First-principles data

DFT (r2SCAN) gives In₂B₂Al₃As₇ in No. 160 (-2% (0001) biaxial strain) a volume of 21 Å³/atom.